PBEsol on HSE06 geometries gives C on O's site in HfZrO4 [Pc] (polar orthorhombic phase, Hf and Zr in alternate (001) planes, charge -1, spin 1/2, on the O site with 2 Hf and 2 Zr at a mean 2.19 Å, about C1 symmetry, nucleus: C with 2 Hf at 2.14 to 2.23 Å and 2 Zr at 2.19 to 2.21 Å, part of the defect and with the most spin) (remark: this charge is never the stable one) a ¹³C Fermi contact term a of 31.8 MHz, a dipolar ¹³C hyperfine coupling constant T (A∥ = a_iso + 2T) of 52.2 MHz and a net unpaired spin inside the atomic Voronoi polyhedron of 0.607 electrons.
ωB97M-V without VV10//ωB97X-D3(BJ) predicts that gaseous NbF2Cl2 (name: dichlorodifluoroniobium) has a dipole moment of 1.08 D.
ωB97M-V//ωB97X-D3(BJ) gives the loss of NCO from MoF₅(NCO) to give MoF₅ in the gas phase (remark: not checked against measurements) a BDE(0 K) of 2.18 eV.
CCSD(T)//ωB97X-D3(BJ) predicts that Cl atom elimination from GeCl₃ upon gas-phase electron capture to leave the GeCl₂⁻ anion (remark: not checked against measurements) has a minimum energy thermochemically required for the reaction at 0 K of 0.45 eV.
rev-vdW-DF2 gives an ordered monolayer of the phosphonic acid C12H27O3P (R-PO(OH)2 → RPO3H* + H*, R = dodecyl, H* on a surface anion) on bare wurtzite ZnO(10-10) (2.39 molecules per nm², 2 per cell) a tail gauche bond count of 1 per cell, an average number of bonds between adsorbate and surface, Nb of 2 per molecule and an average length of the bonds between the molecule's oxygen and surface zinc of 1.95 Å.
ωB97M-V//r2SCAN+rVV10 with a CCSD(T) cluster correction predicts that the etch step (*O)2Si(OH)2 + HF(g) + HF(g) → (*O)SiF(OH)2 + *OH + HF(g) (HF breaking the Si-O back bond, with a second HF as the proton's relay) on α-quartz SiO₂(0001) with a geminal silanol density of 9.7 × 10^14 OH/cm² (in-plane supercell area: 1.44 nm2) (remark: r2SCAN+rVV10 missed its lab check on barriers; a higher saddle may lie on the way; a lower path may exist; the saddle covers only a later part of the step) has an intrinsic activation energy (relative to the adsorbed reactant) of 1.70 eV and an ETS relative to the separated reactants of 0.81 eV.
scalar-relativistic Hartree-Fock predicts that the isolated neutral Ne–Si diatomic system (ΔE = E_pair − ΣE_atom, lowest electronic state identified) (remark: not checked against measurements) has an energy relative to the separated atoms at R = 0.8 Å of 86.70 eV, an energy relative to the separated atoms at R = 0.9 Å of 50.82 eV, an energy relative to the separated atoms at R = 1 Å of 30.47 eV, an energy relative to the separated atoms at R = 1.1 Å of 18.78 eV, an energy relative to the separated atoms at R = 1.2 Å of 11.94 eV and an energy relative to the separated atoms at R = 1.3 Å of 7.853 eV.
DFT (r2SCAN) gives an O atom (bonded to 2 In and 2 Zn; 3.38 Å from the defect) at an O vacancy (charge 0; the missing O was bonded to 2 In and 1 Zn; nearest metals In at 1.8 Å, Zn at 2.1 Å, In at 2.5 Å, Ga at 3.1 Å and Ga at 3.6 Å) in reduced-density amorphous InGaZnO₄ (ρ = 5.24 g cm⁻³) (remark: not checked against measurements; a learned potential made the glass; with the core hole its sign may differ) an O 1s XPS binding energy shift (initial-state approximation) referenced to the mean of all O sites in the defect-free film of 0.42 eV and an initial-state ΔBE(O 1s) vs. the same atom without the defect of 0.14 eV.
HSE06-D3(BJ)//r2SCAN+rVV10 gives the reaction PH2(tBu) → PH2* + tBu* (opening one of the surface's Si-Si bonds; PH2(tBu) = (tert-butyl)phosphine) on Si(100)-(2×1) with two H per dimer, one on each dimer atom (1.18 nm² periodic slab model) (remark: r2SCAN+rVV10 missed its lab check on barriers) an Ea from the adsorbed state of 2.13 eV and an apparent activation energy relative to the separated reactants of 1.68 eV.
hybrid DFT (HSE06) gives W at an interstitial site in sapphire (alumina) (charge-state-specific ground-state geometry) (remark: the supercell may bias an open shell's anisotropy; not checked against measurements) a gradient of formation energy against tensile biaxial strain, (001) plane, charge +1, p-type limit (EF at VBM) of -397 meV/%, a dE_f/dε for uniaxial stress ∥ [100] (ε > 0 in tension, q = +1, EF = E_VBM, min. over orientations) of -153 meV/% and an upper limit over orientations of the formation energy vs. tensile strain slope, uniaxial stress along [100], charge +1, Fermi energy at the valence band edge of -130 meV/%.
transition-state theory on optB88-vdW//r2SCAN+rVV10 gives (cyclopentadienyl)tris(dimethylamido)hafnium adsorbed on β-Si₃N₄(0001) with 6.0 OH/nm² and 6.0 NH/nm² (1.50 nm² surface unit cell, gas-phase pressure of 10 Pa) (remark: not checked against measurements; the slab has a lower form) a log10 θ_mol,eq (fractional, non-reactive) at 250 °C of -7.4.
PBE0-D3(BJ)//ωB97X-D3(BJ) predicts that the gas-phase dissociative ionization e⁻ + GeMe3I → GeMe2I⁺ + CH3 + 2 e⁻ (remark: not checked against measurements) has a minimum energy thermochemically required for the reaction at 0 K of 10.01 eV.
rev-vdW-DF2//r2SCAN+rVV10 predicts that AlN(10-10), with one NH2 on each top Al and one H on each top N, after adsorbing 2.2 HCl per nm² (in-plane supercell area: 0.93 nm2) has an E_vac(modified) − E_vac(unmodified), each relative to the potential deep in the slab of 1.21 eV.
r2SCAN+rVV10 predicts that trimethyl(pyrrolidino)silane adsorbed on hydroxylated anatase TiO2(001), with 4.7 terminal OH per nm² (adsorbed as the whole molecule, 0.78 per square nanometre) (remark: the real surface's reconstruction is left out; at best metastable, as a reacted form is lower in r2SCAN+rVV10) has an energy cost of deforming the surface to its adsorbed geometry of 0.68 eV, an adsorbate distortion energy of 0.31 eV, an adsorbate-surface interaction energy E_int at the adsorbed geometry of -1.96 eV and a non-local dispersion part of the adsorption energy of -0.69 eV.
DFT (r2SCAN) gives wurtzite AlN with 45.8% Sc on the cation sublattice (zero pressure, one Al₂₆Sc₂₂N₄₈ SQS, single-domain state) (remark: functionals disagree widely) a piezoelectric constant e33 of 3.12 C/m².
PBEsol on r2SCAN+rVV10 geometries gives a free-standing (001) film of 6 cation layers cut from β (C2/m) Ga2O3 (indexed on a 12.2 × 3.0 × 5.8 Å cell, 2×1 cell, with 2 H2O taken up on each face per 37 Å² cell) (remark: not checked against measurements; sensitive to the arrangement of H) a size of the vacuum-level shift from one face to the other of 0.00 eV.
LDA + Landauer transport predicts that the Mn-decorated (101̄1)[12̄10] symmetric tilt grain boundary in hcp Ru (Ru-site substitution, solute areal density 7.6 nm⁻²) (remark: the same calculation in r2SCAN missed its lab check on pure metals' clean boundaries; the functionals differ widely on the added resistance; what a magnetic solute adds depends strongly on the functional; the functionals differ on the solute's moment; may not be converged; its magnetic state is unsure) has an excess specific resistance relative to the clean boundary of 0.033 fΩ m², an ASR (area-specific resistance) of 0.315 fΩ m², a mean electron reflection probability of 33.8 % and an area-normalized Landauer conductance of 1.073 ×10¹⁵ S/m².
B2GP-PLYP-D3(BJ)//ωB97X-D3(BJ) predicts that the gas-phase dissociative ionization e⁻ + IrCp(CO)(PH3) → IrCp(CO)⁺ + PH3 + 2 e⁻ (remark: not checked against measurements) has a minimum energy thermochemically required for the reaction at 0 K of 9.73 eV.
r2SCAN+rVV10 gives the etch step (*Ge)2(*GeH)SiF + HF(g) → (*Ge)2SiF2 + *GeH2 (HF breaking the Si-Ge dimer bond) on Si0.5Ge0.5(100)-(2×1), with one H on each dimer atom (at a site where one Si atom starts bonded to F at 1.61, Ge at 2.38, Ge at 2.39, Ge at 2.45 Å, 1.22 nm² cell) (remark: one random arrangement of the alloy) a bond distance of the new Si–F bond in the final state of 1.60 Å and a bond distance of the new Ge–H bond in the final state of 1.52 Å.
r2SCAN-D4//ωB97X-D3(BJ) predicts that the gas-phase dissociative ionization e⁻ + HNCO → CO + NH⁺ + 2 e⁻ (parent molecule: isocyanic acid) (remark: a ground state's spin is unsure) has a minimum energy thermochemically required for the reaction at 0 K of 17.69 eV.
r2SCAN molecular dynamics predicts that the recoil ejection of O from the surface of bare amorphous HfO2 (kick along the outward normal to the O atom, which has 2 O-Hf bonds to the surface and is outermost, 1.19 nm² cell at 0 K) (remark: not checked against measurements; a learned potential made the glass) has an estimated outward kinetic energy of the ejected O atom after a recoil of 10.46 eV of 0.33 eV and an estimated outward kinetic energy of the ejected O atom after a recoil of 13.7 eV of 3.75 eV.
r2SCAN-D4//ωB97X-D3(BJ) gives the gas-phase dissociative electron attachment e⁻ + PH2(NEt2) → PH2⁻ + NEt2 (remark: not checked against measurements) a minimum energy thermochemically required for the reaction at 0 K of 1.29 eV.
ωB97M-V//PBE0-D3(BJ) predicts that the gas-phase reaction YCl2(SH) → YCl2 + SH (remark: not checked against measurements) has a BDE_298 of 396.4 kJ mol⁻¹, a ΔrG (298 K, 1 bar) of 355 kJ mol⁻¹, a ΔrG (500 K, 1 bar) of 326 kJ mol⁻¹ and a ΔrG (700 K, 1 bar) of 297 kJ mol⁻¹.
DFT-PBEsol predicts that Ru_6 cluster on the clean IrO₂(110) surface (lowest-energy isomer identified, without surface reaction) (remark: the same calculation in r2SCAN+rVV10 missed its lab check; may include a change of the surface itself; the thin slab distorts) has an average adatom–adatom binding energy per atom of the cluster, isolated-adatom reference (positive = attractive) of 1.58 eV and an adatom detachment energy (one atom, final state an isolated adatom) of 2.18 eV.